With hybrid DFT (HSE06), we obtain for a Sc substitutional on Hf neighboring a W substitutional on Hf in ordered Hf0.5Zr0.5O2 [Pc, #7] (ordered alloy, ground-state structure in each charge state) (remark: the supercell may bias an open shell's anisotropy; not checked against measurements) a slope of the formation energy with tensile biaxial strain in the (001) plane (charge 0) of 78 meV/% and a slope of the formation energy with tensile strain under uniaxial stress along [100] (charge 0) of 23 meV/%.
Calculations on a Fe substitutional on Sn in rutile SnO2 [P42/mnm, #136] (global-minimum configuration found for each charge state) with DFT (r2SCAN) (remark: the supercell may bias an open shell's anisotropy; not checked against measurements) yield a slope of the formation energy with tensile biaxial strain in the (001) plane (charge -1, Fermi level at the valence band top) of 9 meV/% and a slope of the formation energy with tensile strain under uniaxial stress along [100] (charge -1, Fermi level at the valence band top) of 2 meV/%.